| compound | system | method | remark | result |
|---|---|---|---|---|
| amorphous In-Ga-Zn oxide (In:Ga:Zn = 1:2:1) | O atom (bonded to 2 In and 2 Ga; 3.37 Å from the defect) at interstitial H (charge +1; as a hydroxyl; nearest metals Zn at 2.2 Å, Zn at 2.6 Å, Ga at 2.7 Å, Ga at 2.8 Å and In at 2.9 Å) | LAK on r²SCAN geometries | such values missed their lab check; a learned potential made the glass | electric quadrupole coupling constant C_Q of the O-17 nucleus -2.60 MHz |
| amorphous In-Ga-O with In:Ga = 2:1 | O atom (bonded to 3 In; 2.93 Å from the defect) at an O vacancy (charge 0; the missing O was bonded to 2 In and 1 Ga; nearest metals Ga at 1.6 Å, In at 2.0 Å, In at 2.6 Å, In at 3.1 Å and In at 3.4 Å) | r²SCAN | such values missed their lab check; a learned potential made the glass | electric quadrupole coupling constant C_Q of the O-17 nucleus 3.80 MHz; electric field gradient asymmetry parameter 0.18 |
| amorphous InGaZnO_x (In/Ga/Zn molar ratio 1/4/1) | O atom (bonded to 2 In, 1 Ga and 1 Zn; 2.73 Å from the defect) at interstitial H (charge +1; as a hydroxyl; nearest metals Ga at 2.4 Å, Zn at 2.5 Å, In at 2.6 Å, In at 2.8 Å and Zn at 3.4 Å) | r²SCAN | such values missed their lab check; a learned potential made the glass | electric quadrupole coupling constant C_Q of the O-17 nucleus 1.32 MHz; electric field gradient asymmetry parameter 0.65 |
| amorphous In-Zn-O with In:Zn = 2:1 | O atom (bonded to 2 In and 1 Zn; 2.98 Å from the defect) at an O vacancy holding one H (charge -1; as H on metal; the missing O was bonded to 3 In; nearest metals In at 1.7 Å, In at 2.3 Å, In at 2.5 Å, In at 3.0 Å and In at 3.0 Å) | HSE06 on r²SCAN geometries | such values missed their lab check; a learned potential made the glass; the structure isn't a minimum in HSE06; it may ionize in a larger cell; metals trap two of the electrons, and in HSE06 such forms are almost never as stable as charge +1 | electric quadrupole coupling constant C_Q of the O-17 nucleus 4.74 MHz |
| amorphous InGaZnO_x (In/Ga/Zn molar ratio 3/2/1) | O atom (bonded to 2 In and 1 Ga; 2.71 Å from the defect) at an O vacancy (charge +2; the missing O was bonded to 4 In; nearest metals In at 2.4 Å, In at 2.4 Å, In at 2.6 Å, In at 2.7 Å and Ga at 3.3 Å) | r²SCAN | such values missed their lab check; a learned potential made the glass; includes a lasting rearrangement of the glass | electric quadrupole coupling constant C_Q of the O-17 nucleus 5.66 MHz; electric field gradient asymmetry parameter 0.55 |
| amorphous In-Ga-O with In:Ga = 1:2 | O atom (bonded to 1 In and 2 Ga at 1.87 to 2.05 Å), quenched sample no. 5, free of defects | r²SCAN | such values missed their lab check; a learned potential made the glass | electric quadrupole coupling constant C_Q of the O-17 nucleus 4.05 MHz; electric field gradient asymmetry parameter 0.61 |
| amorphous Ga-Zn-O with Ga:Zn = 2:1 | O atom (bonded to 3 Ga; 3.68 Å from the defect) at interstitial H (charge +1; as a hydroxyl; nearest metals Ga at 2.5 Å, Zn at 2.6 Å, Ga at 3.2 Å, Zn at 3.3 Å and Ga at 3.3 Å) | LAK on r²SCAN geometries | such values missed their lab check; a learned potential made the glass; includes a lasting rearrangement of the glass | electric quadrupole coupling constant C_Q of the O-17 nucleus 6.00 MHz |
| amorphous Ga-Zn-O with Ga:Zn = 1:1 | O atom (bonded to 2 Ga and 1 Zn; 3.67 Å from the defect) at interstitial H (charge -1; as a hydroxyl; nearest metals Zn at 2.3 Å, Zn at 2.5 Å, Zn at 2.6 Å, Zn at 2.6 Å and Ga at 2.8 Å) | HSE06 on r²SCAN geometries | such values missed their lab check; a learned potential made the glass; metals trap two of the electrons | electric quadrupole coupling constant C_Q of the O-17 nucleus 5.63 MHz |